DFT results

Q: What does DD-RSH-CAM give for a substitutional Ni impurity at the B site (NiB) in boron nitride [F-43m]?
A: The distance from the Ni atom to its nearest neighbour, N (charge +1) is 1.77 Å, the displacement of the Ni atom from the lattice site (charge +1) is 0.00 Å, the distance from the Ni atom to its nearest neighbour, N (charge 0) is 1.77 Å, the displacement of the Ni atom from the lattice site (charge 0) is 0.00 Å, the distance from the Ni atom to its nearest neighbour, N (charge -1) is 1.81 Å and the displacement of the Ni atom from the lattice site (charge -1) is 0.07 Å.